Calculated properties

Compound  Symmetry  System  Functional  Remark  Volume [Å³/atom]
LiPtPd2  P4/mmm  -  DFT (PBEsol)  -  13.9
Pd3PtNi6  Cm  Cm order with 41% unlike pairs  EAM (force field)  -  12.5
GeSn3S7Se  R3m  -  r2SCAN meta-GGA  -  23.2
NbTe$_{4}$Ti$_{2}$  C2/m, No. 12  ε$_{biax}$ = +0.75% in the (001) plane  PET-OMat-S (machine-learned potential)  -  24.7
Cr3Ni  Pm-3n  -1% biaxial strain in the (001) plane  MEAM (force field)  -  11.9
CaTiGe2O7  C2  +0.5% biaxial strain in the (001) plane  r2SCAN meta-GGA  -  12.5
F$_{6}$NO$_{2}$P  C2/m, No. 12  -  MACE-MPA-0+D3(BJ) (machine-learned potential)  -  13.0
Li2SOH2  P1  P1 order with 58% unlike pairs  r2SCAN meta-GGA  -  11.3
W3Se2Te4  P-6m2  -  vdW-DF3-opt2  -  24.6
GaIn$_{5}$P$_{3}$Sb$_{3}$  P3m1, No. 156  -  DFT (PBEsol)  -  28.8
Ir2PbB2  I4/mmm  -  OFR2  -  13.9
CdLi$_{2}$S$_{2}$Se$_{2}$Si  Pc, No. 7  -  DFT (PBEsol)  -  21.9
Al$_{4}$CuNiRu$_{2}$  P4mm, No. 99  -  r2SCAN meta-GGA  -  12.9
Ti3PtS4Te4  P2/m  -  r²SCAN+rVV10  -  24.1
B$_{4}$MoRe$_{2}$  Immm, No. 71  -  DFT (PBEsol)  -  9.4
Ag$_{2}$S$_{4}$SnSr  I222, No. 23  -1.6% [010] uniaxial strain  MS0  -  24.5
La$_{2}$SbSe  Fd$\bar{3}$m, No. 227  -  r2SCAN meta-GGA  -  31.8
Mg$_{4}$PdZn$_{2}$  R$\bar{3}$m, No. 166  -  r2SCAN meta-GGA  -  18.5
Li2LaRuO6  Fm-3m  -  SCAN  -  14.7
CaIrPtSn$_{4}$Sr  Amm2, No. 38  -  DFT (PBEsol)  -  23.0
dinickel germanide  P$\bar{6}$2m, No. 189  -  r²SCAN+rVV10  -  11.6
titanium(III) oxyfluoride  P4$_{1}$2$_{1}$2, No. 92  -  PET-OMat-S (machine-learned potential)  -  11.8
CLa$_{2}$NNi$_{4}$Sb$_{2}$  C2/m, No. 12  -1.5% [010] uniaxial strain  PET-OMAD-S (machine-learned potential)  -  16.1
cobalt tribromide  C2/m, No. 12  -  DFT-LDA  -  22.1
AuMnZr$_{6}$  Fmmm, No. 69  -  DFT (PBEsol)  -  19.8
ferrous selenate  Cmcm, No. 63  -  DFT (PBEsol)  not the ground state; doubtful  10.8
Ba$_{2}$CuP$_{2}$  Cmc2$_{1}$, No. 36  -  PET-MAD-S 1.6 (machine-learned potential)  -  29.1
AlB$_{2}$Ga$_{2}$N$_{5}$  R3m, No. 160  under 6 GPa  PET-OMat-S (machine-learned potential)  -  9.0
Au$_{2}$Sb$_{2}$Sn  P3m1, No. 156  -  MS0  -  24.1
TaW7  P4/mmm  -  DFT (PBEsol)  -  15.9
CsH$_{6}$I  R$\bar{3}$m, No. 166  -  DFT (PBEsol)  -  18.1
CoMg$_{2}$Zn$_{3}$  R$\bar{3}$m, No. 166  -  HSE06 hybrid DFT  -  15.2